Simulation summary

With rev-vdW-DF2, we obtain for trigonal Ta$_{2}$SiSeTe in P3m1 an atomic volume of 22 Å³ per atom.

With SevenNet-0 (machine-learned potential), we obtain for BeAg2GeO4 in I-4 an atomic volume of 12 Å³ per atom.